Calculated properties

Crystal & Symmetry & System & Theory & Remark & CBM energy above the H⁺/H₂ redox level at pH 7 (G₀W₀) [eV] \\
\hline
NaSmSe2 & R-3m & (10-14) surface & band alignment in G0W0 (on r2SCAN's bands) & about 1.7 eV more on a face of like energy & 1.10 \\